Calculated properties

- Ba2BiSbO6 (R-3), +1.6% biaxial strain parallel to (10-10), zero out-of-plane strain: MACE-MPA-0 (machine-learned potential) (remark: without LO-TO splitting) top zone-centre optical mode 629 1/cm